At the DFT-r2SCAN level, rubidium copper chloride (RbCuCl2) (#12) shows a total (electronic + ionic) dielectric constant of 3.

According to GW (G0W0 from HSE06), Al4GaP3Se3 (Pmm2) has a calculated direct gap Eg,dir of 2.276 eV.

According to DFT-r2SCAN, Nb4Co5Ir3 intermetallic (#10) (remark: doubtful) has a highest zone-center phonon frequency of the computed cell of 345.4 1/cm.

According to DFT-PBEsol, Y2RuSi (P4/mmm) (on the lattice of Y2RuAl) has a resistivity ρ at 300 K of 18 μΩ-cm.

At the optB86b-vdW level, bismuth aluminum telluride (BiAlTe3) (#11) (remark: doubtful) shows an effective mass of electrons of 0.50 m_0.

At the DFT (LDA) level, calcium lead molybdenum oxide (CaPbMo2O8) (#82) shows an effective mass of electrons of 1.94 m_0.

According to r²SCAN-L, scandium monogermanide (ScGe) (#63) (+1.6% biaxial strain in the (001) plane) has a volume per atom of 19 A^3/atom.

According to r²SCAN+D3(BJ), As2SSe2 (#166) has an effective mass of electrons of 0.15 m_0.

At the DFT-PBEsol level, SrCaAg2 (Amm2) shows a ΔHf of -0.3 eV per atom.

According to DFT-HSE06, Mg4GaSn intermetallic (#123) (remark: without LO-TO splitting) has a highest phonon wavenumber at q = 0 (without LO–TO splitting) of 239 1/cm.

At the WC level, PtPd3 (I4/mmm) shows a volume per atom of 15 A^3/atom.

At the DFT-r2SCAN level, osmium monoboride (OsB) (#109) shows a crystallographic density Dx of 16.10 g/cm³, a mean nearest-neighbor separation of 2.188 Å, a unit cell dimension a of 2.861 Å, a c-axis lattice parameter of 10.13 Å and a mean Os-site bond distance (CN = 6) of 2.199 Å.